Compound & Symmetry & Case & Method & Bulk modulus K [GPa] & experiment \\
\hline
bronze-phase titanium dioxide & - & - & r²SCAN+rVV10 & 203 & TiO2 (rutile, P42/mnm): bulk modulus = 206 GPa \\
InLa$_6$Si$_2$ & Immm & - & DFT-r2SCAN & 42 & - \\
CuGdEuO$_4$ & I4mm & - & r²SCAN+U+rVV10 & 157 & - \\
Co2Ta9S6 & P-62m & - & DFT-PBEsol & 139 & - \\
AuSc7Hf16N16 & Fmmm & - & DFT-r2SCAN & 169 & - \\
RbKMn2Ga4(PO4)6·4H2O & C2 & - & r²SCAN+U & 78 & - \\
Ge$_2$MoO$_6$ & C2/c & - & r²SCAN+U & 81 & - \\
PtCa & R$\bar{3}$m & - & r²SCAN+rVV10 & 41 & - \\
CuPtNa & Imma & - & r²SCAN+rVV10 & 107 & - \\
Be$_3$Ta & R$\bar{3}$m & spin-unpolarized & DFT-r2SCAN & 170 & - \\
BaSr7Cu8F32 & I422 & - & r²SCAN+U & 71 & - \\
Mg$_2$Na$_3$SbS$_6$ & C2/m & - & DFT-r2SCAN & 50 & - \\
IrTa & Pmma & - & DFT-r2SCAN & 292 & - \\
Fe$_6$Ba$_2$O$_{11}$ & Pnnm & - & r²SCAN+U & 99 & - \\
Zr$_8$N$_5$ & R$\bar{3}$m & - & DFT-r2SCAN & 186 & - \\
NiW$_2$B$_2$ & Immm & - & DFT-r2SCAN & 348 & - \\
Mo$_6$NiTe$_8$ & P1 & - & DFT-r2SCAN & 45 & - \\
VSc$_{23}$Y$_8$O$_{48}$ & P2 & - & DFT-r2SCAN & 176 & - \\
GeO$_2$ (germanium dioxide) & C2/m & - & r²SCAN+U & 198 & GeO2 (rutile type, P42/mnm): bulk modulus = 250 GPa \\
Sc$_5$Si$_3$ & P6$_3$/mcm & - & DFT-PBEsol & 90 & - \\
Pt$_3$Sb$_2$ & Ibam & - & DFT-r2SCAN & 149 & - \\
ZrSc$_4$O & C2/c & - & DFT-r2SCAN & 84 & - \\
ullmannite-type PdSbS & - & - & r²SCAN+rVV10 & 101 & - \\
MnCoMg$_{30}$O$_{32}$ & P4/mmm & - & r²SCAN+U & 167 & - \\